Simulation summary

Q: What does RPBE give for the Σ5 (210)[001] symmetric tilt GB in CsCl-type RuAl with Cu on Al sites (0.84 at/nm² of solute) (remark: not checked against measurements)?
A: The lowest segregation energy relative to the same kind of site in bulk RuAl (negative if bound) is -0.54 eV.